First-principles data

Within r²SCAN+SOC, orthorhombic Cd-Au-Ag compound CdAu$_5$Ag$_2$ (Immm) (remark: doubtful: it includes the strain energy of another functional's geometry) is found to have a formation energy of -0.1 eV/atom.
trigonal TlLiGeF$_6$ (P312) was studied in GGA-PBEsol, where its formation energy equals -2.5 eV/atom.
TiPt3In2 (P4/mmm) was studied in HSE (remark: doubtful: it includes the strain energy of another functional's geometry), where its formation energy equals -0.8 eV/atom.
Within HSE, Mo3TiC4 (Cmmm) is found to have a formation energy of -0.2 eV/atom.
monoclinic scandium gallium silicide (Sc$_4$Ga$_3$Si$_5$) (Cm) was studied in HSE, where its formation energy equals -0.5 eV/atom.
Within vdW-DF3-opt1, tetragonal Ti-In compound Ti$_3$In (I4/mmm) is found to have a formation energy of -0.1 eV/atom.
Within HSE, tetragonal La-Ni-Al compound LaNiAl (P4/nmm) (remark: doubtful: it includes the strain energy of another functional's geometry) is found to have a formation energy of -0.5 eV/atom.
monoclinic Si$_6$C$_4$SnGe (Cm) was studied in optB88-vdW (remark: doubtful: it includes the strain energy of another functional's geometry), where its formation energy equals 0.5 eV/atom.
trigonal hafnium niobium zinc carbide (HfNbZnC) (P-3m1) was studied in HSE, where its formation energy equals -0.5 eV/atom.
Within r²SCAN, monoclinic InNa$_3$P$_2$O$_8$ (C2/m) is found to have a formation energy of -2.4 eV/atom.
In3AlNP3 (Cm) was studied in r²SCAN, where its formation energy equals -0.3 eV/atom.
Within r²SCAN, rhombohedral zinc indium gallium sulfide (Zn$_3$InGaS$_6$) (R3m) (remark: doubtful: the cells may differ in a second way, such as a distortion that only some of them made, so their differences needn't come from the stated change) is found to have a formation energy of -0.8 eV/atom.
HgSnBiP (I212121) was studied in PET-OMat-S (machine-learned potential), where its formation energy equals 0.1 eV/atom.
hexagonal hafnium tantalum nitride (Hf$_3$TaN$_4$) (P-6m2) was studied in GGA-PBEsol, where its formation energy equals -1.7 eV/atom.
Within PET-OMAD-S+D3(BJ) (machine-learned potential), orthorhombic BaTeBr (Immm) is found to have a formation energy of -1.8 eV/atom.
Within MS0, tetragonal Ti-W-Ni compound Ti$_2$WNi (P4/mmm) is found to have a formation energy of -0.2 eV/atom.